{"compound": "a-InGaZnO (In:Ga:Zn = 1:4:1)", "system": "Ga atom (bonded to 4 O at 1.86 to 1.90 Å), defect-free, quenched sample 5", "method": "r2SCAN with semicore states", "remark": "such values missed their lab check; a learned potential made the glass; the sign means little, as η is near 1", "gallium-71 quadrupolar coupling C_Q [MHz]": 19.6}
{"compound": "a-InGaO (In:Ga = 1:2)", "system": "Ga atom (neighbours O at 1.82, 1.95, 2.05 and 2.18 Å; H at 1.54 Å; nearest metal Ga at 2.74 Å; 1.54 Å from the defect) at an O vacancy holding one H (charge -1; as H on metal; the missing O was bonded to 1 In and 2 Ga; nearest metals Ga at 1.5 Å, In at 1.6 Å, Ga at 2.3 Å, Ga at 3.3 Å and In at 3.4 Å)", "method": "HSE06 on r2SCAN geometries", "remark": "such values missed their lab check; a learned potential made the glass; metals trap two of the electrons, and in HSE06 such forms are almost never as stable as charge +1", "gallium-71 quadrupolar coupling C_Q [MHz]": -34.2, "η (EFG)": 0.43}
{"compound": "amorphous InGaZnO4 (cooled at 270 K/ps)", "system": "Ga atom (bonded to 4 O; 2.99 Å from the defect) at an O vacancy (charge +2; the missing O was bonded to 1 In and 2 Ga; nearest metals Ga at 2.0 Å, In at 2.1 Å, In at 2.8 Å, Ga at 3.0 Å and Ga at 3.1 Å)", "method": "LAK on r2SCAN geometries", "remark": "such values missed their lab check; a learned potential made the glass; the sign means little, as η is near 1", "gallium-71 quadrupolar coupling C_Q [MHz]": 18.5}
{"compound": "a-InGaO (In:Ga = 1:5)", "system": "Ga atom (bonded to 4 O at 1.80 to 1.89 Å), defect-free, quenched sample 3", "method": "LAK on r2SCAN geometries", "remark": "such values missed their lab check; a learned potential made the glass", "gallium-71 quadrupolar coupling C_Q [MHz]": 17.7}